Calculated properties

Within a search for hops corrected in HSE06 (with a learned potential, which alone relaxed some or all structures), CsI₅Pb₂ (I4/mcm, #140) (ion: I, by: vacancy, directions: 1) (remark: here with no correction for the supercell's size) is found to have a migration barrier for I by vacancies along the easiest path, by HSE06 of 0.326 eV.